Calculated properties

Compound & Space group & System & Method & Remark & Result & measured \\
\hline
Fe & P4132 & - & DFT (r2SCAN) & - & net magnetization 2.6 μB/atom & Fe (bcc, Im-3m): saturation moment per atom = 2.2 μB (0 K) \\
AlGa$_3$As$_4$ & P3m1, trigonal & at a pressure of 1 GPa & PET-MAD-S 1.6 (machine-learned potential) & - & V/N 23 A^3/atom & - \\
W$_2$SSe$_3$ & Pmn2$_1$, orthorhombic & - & r2SCAN+rVV10 & - & theoretical min. direct gap 1.366 eV & - \\
TiSrO$_3$ & R3m, rhombohedral & in the unit cell of BaTiO$_3$ & PET-OMAD-S (machine-learned potential) & - & elastic modulus C$_{11}$ 197.8 GPa; elastic modulus C$_{12}$ 50.43 GPa; elastic modulus C$_{13}$ 18.93 GPa; elastic modulus C$_{33}$ 150.1 GPa; elastic modulus C$_{44}$ 2.11 GPa & - \\
ZrHfSrBaO$_6$ & F$\bar{4}$3m, cubic & - & HSE06@PBE & - & theoretical E$_g$ 5.2 eV & - \\
ZnMg$_2$Li & Fm$\bar{3}$m, cubic & - & DFT-PBE & - & V/N 18 A^3/atom & - \\
Cs2Rb2Cl3Br & P4mm & - & DFT-PBEsol & - & m$_e$* 0.35 m0 & - \\
TiSiC2 & P3m1 & -2% biaxial strain in the (0001) plane & PET-OMat-S (machine-learned potential) & - & strain energy 9.871 meV/atom; mean in-plane stress (negative in compression) -6.977 GPa & - \\
AgBiSe2 & P3m1 & - & DFT-PBE & - & lattice parameter along the a axis 4.806 Å; c-axis lattice parameter 6.507 Å; mass per unit volume 6.057 g/cm3; average nearest-neighbor distance 2.690 Å & AgBiSe2 (P-3m1): density = 7.95 g/cm³ (300 K, X-ray density) \\
Ti$_2$ScKO$_6$ & Amm2, orthorhombic & - & SevenNet-l3i5 (machine-learned potential) & without LO-TO splitting & highest phonon wavenumber at q = 0 (without LO–TO splitting) 762 1/cm & - \\
Ba4Nb2O9 & P63/m & +2.4% biaxial strain in the (0001) plane & DFT-PBEsol & - & lattice parameter along the a axis 6.198 Å; c-axis lattice parameter 16.07 Å; mass per unit volume 5.461 g/cm3; average nearest-neighbor distance 2.155 Å; min. O–1NN distance 1.894 Å; longest O–X distance (X = first-shell neighbor) 2.163 Å & - \\
Fe$_6$TeSe$_5$ & R3, rhombohedral & - & DFT (LDA) & - & maximum site-projected spin moment 2.916 μ_B & - \\